Calculated properties

| crystal | system | method | remark | result |
|---|---|---|---|---|
| O interstitial near the amorphous HfO₂/amorphous In₃GaZn₂O₈ interface | 5.8 Å into the amorphous In3GaZn2O8 from interface 2, bonded to 1 O at charge +2, bonded to 1 Ga + 2 In + 1 Zn at charge -2 | HSE06 | one site in one model; a metastable level; the glass itself may hold the carrier; the defect moves or rebonds away from this site; not converged with the cell's size; this method missed its lab check; includes rebonding | energy of the vertical +1 → 0 charge transition level measured from the valence band edge of amorphous In₃GaZn₂O₈ 2.78 eV; reorganization energy in the final charge state, q = +1 → 0 2.09 eV; mass-weighted distortion ΔQ (+1/0) 23.5 amu^½ Å |
| interstitial H near the interface of amorphous Al2O3 on amorphous In3GaZn2O8 | 2.8 Å into the amorphous In3GaZn2O8 from interface 1, bonded to 1 O at charge +1, bonded to 1 In + 1 Zn at charge -1 | HSE06 | one site in one model; a metastable level; the glass itself may hold the carrier; this method missed its lab check; includes rebonding | energy of the vertical 0 → -1 charge transition level measured from the valence band edge of amorphous In₃GaZn₂O₈ 2.76 eV; reorganization energy in the final charge state, q = 0 → -1 1.50 eV; energy of the vertical -1 → 0 charge transition level measured from the valence band edge of amorphous In₃GaZn₂O₈ 0.30 eV; reorganization energy in the final charge state, q = -1 → 0 0.96 eV; mass-weighted distortion ΔQ (0/-1) 6.0 amu^½ Å |